[r2SCAN+rVV10] t-Hf0.5Zr0.5O2 (101) slab in vacuum (P42/nmc, 6 cation layers), indexed with a = 3.6 Å, b = 3.6 Å, c = 5.2 Å, alternating Hf/Zr layers, no adsorbates (remark: not checked against measurements): average bond length d_avg in cation layer 1 from the surface (mean of both sides of the slab) = 2.159 Å, average bond length d_avg in cation layer 2 from the surface (mean of both sides of the slab) = 2.155 Å, average bond length d_avg in cation layer 3 from the surface (mean of both sides of the slab) = 2.155 Å
[rev-vdW-DF2] gaseous In2Br6 in the saturated vapor over solid InBr3, layered C2/m structure, 2 f.u. per primitive cell (remark: this method missed its lab check on differences between like compounds; melting and decomposition are ignored; the volume may be wrong, to judge by measurements; this functional's sublimation energies depend on the pseudopotentials): mole fraction at the temperature giving a vapor pressure of 1 Torr = 0.29
[transition-state theory on r2SCAN+rVV10] clean Mo(110) surface, tetrakis(dimethylamido)hafnium adsorbed, slab cell with a surface area of 1.12 nm²: Arrhenius parameter E_a of molecular desorption at 250 °C = 3.70 eV, log10 of the desorption prefactor of the molecularly adsorbed species in s⁻¹ at 250 °C = 23.2, 150 °C rate constant for desorption as the intact molecule, as log10(k/s⁻¹) = -20.9, 250 °C rate constant for desorption as the intact molecule, as log10(k/s⁻¹) = -12.5, 350 °C rate constant for desorption as the intact molecule, as log10(k/s⁻¹) = -6.8, 450 °C rate constant for desorption as the intact molecule, as log10(k/s⁻¹) = -2.7
[r²SCAN] CrB-type VB (remark: not checked against measurements): G/A (ballistic) across (001) = 0.608 ×10¹⁵ S/m², G/A (ballistic) across (100) = 0.473 ×10¹⁵ S/m², G/A (ballistic) across (010) = 0.600 ×10¹⁵ S/m², G/A (ballistic) across (110) = 0.491 ×10¹⁵ S/m², G/A (ballistic) across (101) = 0.537 ×10¹⁵ S/m², G/A (ballistic) across (011) = 0.608 ×10¹⁵ S/m²